formula & space group & method & E$_f$ [eV/atom] & measured \\
\hline
IrS$_2$ & Pnma, #62 & DFT-PBE & -0.41 & formation enthalpy -33 kcal/mol (298 K) \\